Task: estimate the HSE06 result for La on Al's site next to interstitial O in alpha-Al2O3 (R-3c) (charge -1, spin 1/2, about C1 symmetry, nucleus: La with 10 O at 2.16 to 2.97 Å, part of the defect, 2.44 Å from the atom with the most spin) (remark: this charge is never the stable one; the isotropic part lacks core polarization).
Answer: smallest-magnitude principal value of the HFC tensor A(¹³⁹La) 5.73 MHz, intermediate-magnitude principal value of the HFC tensor A(¹³⁹La) -6.48 MHz and eigenvalue of the ¹³⁹La hyperfine interaction tensor with the largest absolute value -6.91 MHz

Q: What does HSE06 give for F on O's site next to a vacancy of O in hexagonal La2O3 (P-3m1) (charge -3, spin 1, on the O site with 6 La at a mean 2.73 Å and the O site with 4 La at a mean 2.39 Å, about C1 symmetry, nucleus: La with 5 O at 2.35 to 3.01 Å and 1 F at 2.91 Å, with the most spin) (remark: hardly checked against measurements for such a metal; the ground state is unsure; the orbital term is left out, and may be large; the isotropic part lacks core polarization)?
A: The smallest-magnitude principal value of the HFC tensor A(¹³⁹La) is 52.5 MHz, the intermediate-magnitude principal value of the HFC tensor A(¹³⁹La) is 61.5 MHz and the eigenvalue of the ¹³⁹La hyperfine interaction tensor with the largest absolute value is 66.7 MHz.